First-principles data

Calculations on Na2HgF4 in I41/amd with r²SCAN yield a hole effective mass in the ab plane of 1.6 m₀.